crystal & case & theory & remark & quadrupole coupling C_Q of ⁷¹Ga [MHz] \\
\hline
low-density amorphous structure of InGaZnO4 at 5.24 grams per cubic centimetre & Ga atom (bonded to 4 O; 3.81 Å from the defect) at an O vacancy holding one H (charge +1; as H on metal; the missing O was bonded to 2 Ga and 1 Zn; nearest metals Ga at 1.7 Å, Ga at 1.8 Å, Zn at 3.4 Å, Ga at 3.9 Å and In at 3.9 Å) & LAK on r2SCAN geometries & such values missed their lab check; a learned potential made the glass & -7.6 \\